Ru (0001), bare, reaction HfCl4 → HfCl3* + Cl* at a full inhibitor layer of methanethiol (bound by MeSH → CH3S* + ½ H2; 6.3 per nm²), less one molecule per cell,, cell footprint 1.57 nm²
functional: rev-vdW-DF2//r2SCAN+rVV10
remark: not checked against measurements; an unconfirmed saddle; the inhibitors move aside, over an unknown barrier
ETS relative to the separated reactants: -1.22 eV
activation energy Ea referenced to the adsorbed state: 0.23 eV
inhibitor-induced shift in transition-state energy (inhibited minus uninhibited surface, each at its best site): 1.10 eV

bare Rh(111), ordered monolayer of the phosphonic acid C12H27O3P (R-PO(OH)2 → RPO3H* + ½ H2, R = dodecyl), 4.6 molecules per nm², 2 per cell
functional: optB88-vdW on rev-vdW-DF2 geometries
remark: not checked against measurements; noisy by about 0.05 eV
bare-substrate work function: 5.47 eV

gas-phase reaction Zr(N(CH3)2)3Cp → Zr(N(CH3)2)2(CH3N)Cp + CH3
functional: ωB97M-V//PBE0-D3(BJ)
remark: not checked against measurements
ΔHr(T = 298 K): 338.4 kJ mol⁻¹

a-InGaZnO4 (cooling rate 3 K/ps), O atom (of a hydroxyl; neighbours In at 2.08 Å (which has 6 O), In at 2.16 Å (5 O); H at 0.981 Å; 0.98 Å from the defect) at interstitial H (charge -1; as a hydroxyl; nearest metals Ga at 2.4 Å, Ga at 2.4 Å, In at 2.6 Å, In at 2.7 Å and In at 2.9 Å)
functional: LAK on r2SCAN geometries
remark: such values missed their lab check; a learned potential made the glass; metals trap two of the electrons, and in HSE06 such forms are almost never as stable as charge +1; the sign means little, as η is near 1
nuclear quadrupole coupling constant C_Q of ¹⁷O: 6.51 MHz
electric field gradient asymmetry parameter: 0.99